{"formula": "baddeleyite-type HfO2", "case": "Bi atom occupying a Hf lattice site (Bi_Hf), net spin 1 μB at charge 0 and 0 μB at charge -1", "xc": "DFT-r2SCAN", "remark": "one charge is never the lowest (negative U); the host also self-traps holes; such barriers missed their lab check, and real ones can be far lower", "height of the crossing point above the initial-state minimum in the configuration coordinate diagram, hole capture at q = -1 [eV]": 0.12, "nonradiative hole capture barrier in the Marcus approximation, charge state -1 before capture [eV]": 0.08}